## KAl2NbO6 [C2/m, #12]
DFT (LDA) results
remark: doubtful: it includes the strain energy of another functional's geometry
enthalpy of formation: -2.92 eV per atom

## TiSTe [P-6m2, #187]
RPA@PBEsol results
remark: doubtful: it includes the strain energy of another functional's geometry
enthalpy of formation: -0.93 eV per atom

## Cd3Zn2STe4 [R3m, #160]
DFT (r2SCAN) results
enthalpy of formation: -0.60 eV per atom

## Ba2CdBiAs [Cmc21]
DFT (r2SCAN) results
enthalpy of formation: -1.06 eV per atom

## Ni2B [C2/m, #12]
r²SCAN+rVV10 results
enthalpy of formation: -0.28 eV per atom
expt.: Ni2B (tetragonal, I4/mcm): formation enthalpy = -63.8 kJ/mol, or -0.22 eV/atom (298 K)

## Al4SbN3 [P21, #4]
AM05 results
remark: doubtful: it includes the strain energy of another functional's geometry
enthalpy of formation: -0.78 eV per atom

## Sn8SSe6Te [Cmmm]
r²SCAN+rVV10 results
remark: doubtful: it includes the strain energy of another functional's geometry
enthalpy of formation: -0.42 eV per atom

## Mg6PbO8 [Fm-3m]
r²SCAN+rVV10 results
enthalpy of formation: -2.52 eV per atom

## CaAuZn2 [R3m, #160]
r²SCAN+SOC results
enthalpy of formation: -0.45 eV per atom

## Rb4GaI5 [I4]
SCAN results
remark: doubtful: it includes the strain energy of another functional's geometry
enthalpy of formation: -1.53 eV per atom

## SrZrSi2O7 [C2]
DFT-PBEsol results
enthalpy of formation: -3.13 eV per atom

## Ti3Sb [Pm-3m]
PET-OMat-S (machine-learned potential) results
enthalpy of formation: -0.35 eV per atom

## ScW5 [Cmmm, #65]
hybrid DFT (HSE06) results
enthalpy of formation: 0.14 eV per atom

## PbZn5S4Te2 [Cm, #8]
PET-MAD-S 1.6 (machine-learned potential) results
enthalpy of formation: -0.71 eV per atom

## phi-AgIn2
mBEEF results
enthalpy of formation: -0.05 eV per atom

## Pb2Sn2SeTe3 [R-3m, #166]
MS1 results
remark: doubtful: it includes the strain energy of another functional's geometry
enthalpy of formation: -0.33 eV per atom